{"compound": "the gas-phase dissociative electron attachment e⁻ + GeHMe2Cl → GeMe2Cl⁻ + H", "method": "ωB97M-V//ωB97X-D3(BJ)", "remark": "not checked against measurements", "thermodynamic threshold (T = 0 K) [eV]": 1.46}
{"compound": "(101) surface of α-cristobalite SiO2 with 4.9 Q³ silanols/nm²", "system": "band of the scissor of SiH2 bonded to I and O (one mode per cell) at the reacting site after the step O-H* + SiH2I2 → O-SiH2I* + HI, cell area 1.6 nm²", "method": "GGA-PBEsol", "remark": "not checked against measurements; the product may have lower forms; rough, from few k-points", "infrared intensity per cell, sum of the two in-plane polarizations [km/mol]": 74}
{"compound": "pristine Cu(111)", "system": "C atom (in CH3; bonded to 3 H, and to 3 Cu of the surface; one of 2 alike) of reacted InMe3 (split into CH3In (on Cu) and 2 × CH3 (on Cu)), θ = 1.14 nm⁻²", "method": "r2SCAN on r2SCAN+rVV10 geometries", "remark": "other products may be lower", "Q_Bader of C (ground state) [e]": -0.41, "Bader charge on C in the core-hole state, including the charge of the hole [e]": -1.20, "Bader electrons gained by the adsorbate upon core-hole creation (overestimates the charge transfer)": 0.67}
{"compound": "amorphous InGaZnO4 (cooled at 3 K/ps)", "system": "O atom (bonded to 2 In and 1 Zn; 3.35 Å from the defect) at an O vacancy (charge +2; the missing O was bonded to 1 In, 1 Ga and 2 Zn; nearest metals Zn at 2.2 Å, In at 2.5 Å, Ga at 2.7 Å, Zn at 3.0 Å and In at 3.5 Å)", "method": "LAK on r2SCAN geometries", "remark": "such values missed their lab check; a learned potential made the glass; includes a lasting rearrangement of the glass", "¹⁷O C_Q [MHz]": 6.04}
{"compound": "free-standing (011) slab of polar orthorhombic (Pca21) ZrO2 with 12 cation layers", "system": "spontaneous polarization along c, positive termination takes up 1 OH⁻ and negative termination 1 H⁺, both per 38 Å²", "method": "r2SCAN+rVV10", "remark": "not checked against measurements", "projection of the mid-slab polar displacement onto its bulk direction, normalized by the bulk magnitude [%]": 104, "in-plane polar displacement of cations relative to anions at the film centre (magnitude) [Å]": 0.207, "cation off-centring towards the positive face, measured relative to the anions at the film centre [Å]": 0.220}
{"compound": "substitutional defect W_S in an unsupported 2H-MoS2 sheet one monolayer thick", "method": "rev-vdW-DF2", "remark": "a lower bound, as the guest's own compounds aren't counted; not checked against measurements", "neutral defect formation energy (Mo-rich, W from bcc W) [eV]": 5.10, "neutral defect formation energy (S-rich, W from bcc W) [eV]": 6.44}
{"compound": "NBN* dissociation to BN* + N* at the (211) surface of rhodium", "method": "harmonic transition-state theory on rev-vdW-DF2", "remark": "this method missed its lab check on barriers; the barrier may be too low, as DFT didn't follow the whole path", "log10 of the forward rate constant in s⁻¹ at 200 °C": 6.5, "log10 of the forward rate constant in s⁻¹ at 300 °C": 7.6, "log10 of the forward rate constant in s⁻¹ at 400 °C": 8.4, "log10 of the reverse reaction rate per site in s⁻¹ at unit coverages and 300 °C": 2.8}
{"compound": "zinc blende GeSi", "system": "point defect Au_Si, modeled as ordered, charge state q = -1", "method": "HSE06 hybrid DFT", "remark": "rough, as its electronic state depends on the k-points", "Au–Ge distance to the 4 nearest Ge neighbors [Å]": 2.45}
{"compound": "Si(100)-(2×1), with one NH2 and one H on each dimer, and every NH2 on the same side of the row", "system": "recoil ejection of SiH from the surface, SiH group with 3 Si–Si bonds to the solid and its Si at 2.28 Å below the outermost atom, launched as a whole with 9.659 eV along the outward normal, 1.18 nm² surface cell, T = 0 K, single trajectory", "method": "r2SCAN molecular dynamics", "potential energy gain after 6.85 fs [eV]": 1.09, "potential energy gain after 14.22 fs [eV]": 3.29, "potential energy gain after 22.77 fs [eV]": 5.42, "potential energy gain after 33.27 fs [eV]": 6.37, "potential energy gain after 46.27 fs [eV]": 6.75, "potential energy gain after 62.04 fs [eV]": 6.82}
{"compound": "elementary step Mo(NH2)(OH)* → Mo(NH)(OH)* + H* on β-Mo2N(001) (Mo/N termination)", "method": "harmonic transition-state theory on r2SCAN+rVV10//rev-vdW-DF2", "remark": "the same calculation in rev-vdW-DF2 missed its lab check on barriers; the program warned about an electronic state", "log10 of the forward rate constant in s⁻¹ at 200 °C": 2.8, "log10 of the forward rate constant in s⁻¹ at 300 °C": 4.7, "log10 of the forward rate constant in s⁻¹ at 400 °C": 6.0, "log10 of the reverse reaction rate per site in s⁻¹ at unit coverages and 300 °C": 1.1}
{"compound": "gas-phase ion-pair formation e⁻ + GaCpMe → GaCp⁺ + CH3⁻ + e⁻", "method": "ωB97M-V//ωB97X-D3(BJ)", "remark": "not checked against measurements", "thermodynamic threshold (T = 0 K) [eV]": 8.34}
{"compound": "the reaction (CH3)3CNH* → (CH3)3CN* + H* on Si-terminated tetragonal MoSi2(112)", "method": "r2SCAN+rVV10//rev-vdW-DF2", "remark": "not checked against measurements", "reaction energy with each species adsorbed separately [eV]": -0.21}